DFT results

Task: estimate the DFT (r2SCAN) result for Sc2SeP (space group R-3m).
Answer: density 4.232 g/cm³, mean distance to the nearest neighbour 2.655 Å, lattice constant a 3.789 Å, lattice constant c 18.92 Å and mean distance from the P site to its 6 nearest neighbours 2.611 Å